{"compound": "gas-phase reaction Zr(MeCp)(OiPr)3 → Zr(MeCp)(OH)(OiPr)2 + propene", "method": "ωB97M(2)//PBE0-D3(BJ)", "remark": "not checked against measurements", "molar enthalpy of reaction, Δ_rH_m, at 298 K [kJ mol⁻¹]": 75.6}
{"compound": "gas-phase reaction CH2C(NH2)NH2 → CH2CNH2 + NH2", "method": "rev-vdW-DF2//PBE0-D3(BJ)", "remark": "not checked against measurements", "298 K enthalpy of reaction [kJ mol⁻¹]": 419.0}
{"compound": "gas-phase reaction Zr(N(CH3)2)4 + cyclo[NHSiH2NHSiH2] → Zr(cyclo[NSiH2NHSiH2])(N(CH3)2)3 + HN(CH3)2", "system": "second reactant: a molecular model of a silazane ring of two Si; surface modeled: silicon nitride", "method": "PW6B95-D3(BJ)//ωB97X-D3(BJ)", "remark": "not checked against measurements; a structure keeps a stray imaginary mode", "H(products) − H(reactants) at 298 K [kJ mol⁻¹]": -35.0}
{"compound": "gas-phase reaction Si(NEt2)(OMe)3 → Si(NHEt)(OMe)3 + C2H4", "method": "CCSD(T)//PBE0-D3(BJ)", "remark": "not checked against measurements", "molar enthalpy of reaction, Δ_rH_m, at 298 K [kJ mol⁻¹]": 70.8}
{"compound": "gas-phase reaction CH3C(CH2)NH2 → CH2C(CH2)NH2 + H", "method": "PBE0-D3(BJ)", "remark": "not checked against measurements", "298 K enthalpy of reaction [kJ mol⁻¹]": 359.9, "ΔS_reaction (T = 298 K, P = 1 bar) [J/(mol K)]": 110}
{"compound": "gas-phase reaction PdCp(allyl) + H2 → PdCpH + propene", "method": "ωB97M-V//PBE0-D3(BJ)", "remark": "not checked against measurements", "molar enthalpy of reaction, Δ_rH_m, at 298 K [kJ mol⁻¹]": 111.9, "Gibbs free energy change of the reaction at 298 K and 1 bar [kJ mol⁻¹]": 89, "Gibbs free energy change of the reaction at 500 K and 1 bar [kJ mol⁻¹]": 74, "Gibbs free energy change of the reaction at 700 K and 1 bar [kJ mol⁻¹]": 60}
{"compound": "the gas-phase reaction Si(CH3)3(N(C(CH3)(NCH3))(CH3)) → CH3NC(CH3)NCH2 + SiH(CH3)3", "method": "RPBE//PBE0-D3(BJ)", "remark": "not checked against measurements", "298 K enthalpy of reaction [kJ mol⁻¹]": 113.2}
{"compound": "gas-phase reaction NiCp2 + H2 → NiCpH + CpH", "method": "ωB97M-V//PBE0-D3(BJ)", "remark": "not checked against measurements; unsure, as CCSD(T) disagrees", "molar enthalpy of reaction, Δ_rH_m, at 298 K [kJ mol⁻¹]": 152.8, "Gibbs free energy change of the reaction at 298 K and 1 bar [kJ mol⁻¹]": 128, "Gibbs free energy change of the reaction at 500 K and 1 bar [kJ mol⁻¹]": 111, "Gibbs free energy change of the reaction at 700 K and 1 bar [kJ mol⁻¹]": 96}
{"compound": "gas-phase reaction Ti(OEt)4 + SiH4 → TiH(OEt)3 + SiH3(OEt)", "method": "r2SCAN-D4//PBE0-D3(BJ)", "remark": "not checked against measurements", "molar enthalpy of reaction, Δ_rH_m, at 298 K [kJ mol⁻¹]": 73.1}
{"compound": "gas-phase reaction Sn(NEt2)2 → Sn(NHEt)(NEt2) + C2H4", "method": "ωB97M-V//PBE0-D3(BJ)", "remark": "not checked against measurements", "molar enthalpy of reaction, Δ_rH_m, at 298 K [kJ mol⁻¹]": 59.4, "Gibbs free energy change of the reaction at 298 K and 1 bar [kJ mol⁻¹]": 8, "Gibbs free energy change of the reaction at 500 K and 1 bar [kJ mol⁻¹]": -28, "Gibbs free energy change of the reaction at 700 K and 1 bar [kJ mol⁻¹]": -63}
{"compound": "gas-phase reaction SbH2(NEtMe) → SbH + HNEtMe", "method": "CCSD(T)//PBE0-D3(BJ)", "remark": "not checked against measurements", "molar enthalpy of reaction, Δ_rH_m, at 298 K [kJ mol⁻¹]": 70.5}
{"compound": "gas-phase reaction Se(NMe2)2 → SeH(NMe2) + MeN=CH2", "method": "PBE0-D3(BJ)", "remark": "not checked against measurements", "molar enthalpy of reaction, Δ_rH_m, at 298 K [kJ mol⁻¹]": 65.7, "entropy of reaction, ΔS_rxn (T = 298 K, P = 1 bar) [J/(mol K)]": 178}
{"compound": "gas-phase reaction Al(CH3CH(CH2)CH3)2F → Al(CH3CH(CH2)CH3)F + CH3CH(CH2)CH3", "method": "RPBE//PBE0-D3(BJ)", "remark": "not checked against measurements", "298 K enthalpy of reaction [kJ mol⁻¹]": 268.6}
{"compound": "gas-phase reaction V(OEt)4 → VH(OEt)3 + MeCHO", "method": "PBE0-D3(BJ)", "remark": "not checked against measurements", "molar enthalpy of reaction, Δ_rH_m, at 298 K [kJ mol⁻¹]": 201.9, "entropy of reaction, ΔS_rxn (T = 298 K, P = 1 bar) [J/(mol K)]": 185}
{"compound": "gas-phase reaction Mo(cyclo[CH2CHCHCHCHCHCH])(CO)2 + Si(OH)(NH2)3 → MoH(cyclo[CH2CHCHCHCHCHCH])(OSi(NH2)3)(CO)2", "system": "second reactant: a molecular model of a silanol on nitride; surface modeled: silicon nitride", "method": "r2SCAN-D4//ωB97X-D3(BJ)", "remark": "not checked against measurements", "H(products) − H(reactants) at 298 K [kJ mol⁻¹]": -58.2}
{"compound": "the gas-phase reaction Mo((CH3)3CN)2(N(CH3)2)2 → Mo((CH3)3CN)2(CH3NCH2) + HN(CH3)2", "method": "rev-vdW-DF2//PBE0-D3(BJ)", "remark": "not checked against measurements", "298 K enthalpy of reaction [kJ mol⁻¹]": 211.0}
{"compound": "gas-phase reaction AsH2(NEt2) → AsH + HNEt2", "method": "r2SCAN-D4//PBE0-D3(BJ)", "remark": "not checked against measurements", "molar enthalpy of reaction, Δ_rH_m, at 298 K [kJ mol⁻¹]": 116.7}
{"compound": "gas-phase reaction GeMe3(nPr) → GeHMe3 + propene", "method": "PBE0-D3(BJ)", "remark": "not checked against measurements", "molar enthalpy of reaction, Δ_rH_m, at 298 K [kJ mol⁻¹]": 115.0, "entropy of reaction, ΔS_rxn (T = 298 K, P = 1 bar) [J/(mol K)]": 161}
{"compound": "the gas-phase protolysis RhH(CO)4 + HI → RhI(CO)4 + H2", "method": "r2SCAN-D4//ωB97X-D3(BJ)", "remark": "the same calculation in ωB97M-V missed its lab check on transition metals' reaction enthalpies", "H(products) − H(reactants) at 298 K [kJ mol⁻¹]": -37.1}
{"compound": "gas-phase reaction Hf(NMe2)4 + H2S → Hf(NMe2)3(SH) + HNMe2", "method": "PBE0-D3(BJ)", "remark": "not checked against measurements", "molar enthalpy of reaction, Δ_rH_m, at 298 K [kJ mol⁻¹]": -45.2, "entropy of reaction, ΔS_rxn (T = 298 K, P = 1 bar) [J/(mol K)]": 19}
{"compound": "gas-phase reaction SiCl3(CH2CH2CH3) + cyclo[OSiH2OSiH2OSiH2] → SiCl2(CH2CH2CH3)(OSiH2OSiH2OSiH2Cl)", "system": "second reactant: a molecular model of a siloxane ring of three Si; surface modeled: silica", "method": "ωB97M-V//ωB97X-D3(BJ)", "remark": "not checked against measurements", "H(products) − H(reactants) at 298 K [kJ mol⁻¹]": -45.3, "reaction free energy ΔG at 100 °C and 1 bar [kJ mol⁻¹]": 13.6, "reaction free energy ΔG at 200 °C and 1 bar [kJ mol⁻¹]": 31.1, "reaction free energy ΔG at 300 °C and 1 bar [kJ mol⁻¹]": 48.6, "reaction free energy ΔG at 400 °C and 1 bar [kJ mol⁻¹]": 66.2}
{"compound": "gas-phase reaction Hf(NEtMe)4 + H2O → Hf(NEtMe)3(OH) + HNEtMe", "method": "ωB97M-V//PBE0-D3(BJ)", "remark": "not checked against measurements", "molar enthalpy of reaction, Δ_rH_m, at 298 K [kJ mol⁻¹]": -66.2, "Gibbs free energy change of the reaction at 298 K and 1 bar [kJ mol⁻¹]": -78, "Gibbs free energy change of the reaction at 500 K and 1 bar [kJ mol⁻¹]": -89, "Gibbs free energy change of the reaction at 700 K and 1 bar [kJ mol⁻¹]": -100}
{"compound": "gas-phase reaction In(Me-amd)3 + H2O → In(OH)(Me-amd)2 + HMe-amd", "system": "Me-amd: N,N'-dimethylacetamidinato", "method": "ωB97M-V//PBE0-D3(BJ)", "remark": "not checked against measurements", "molar enthalpy of reaction, Δ_rH_m, at 298 K [kJ mol⁻¹]": 33.8, "Gibbs free energy change of the reaction at 298 K and 1 bar [kJ mol⁻¹]": 22, "Gibbs free energy change of the reaction at 500 K and 1 bar [kJ mol⁻¹]": 12, "Gibbs free energy change of the reaction at 700 K and 1 bar [kJ mol⁻¹]": 1}
{"compound": "gas-phase reaction Te(OtBu)2 → Te(OH)(OtBu) + Me2C=CH2", "method": "ωB97M(2)//PBE0-D3(BJ)", "remark": "not checked against measurements", "molar enthalpy of reaction, Δ_rH_m, at 298 K [kJ mol⁻¹]": 73.7}